[SG4] Cu2SnSTe2 (Imm2) (remark: doubtful: it includes the strain energy of another functional's geometry): E_f = -0.14 eV per atom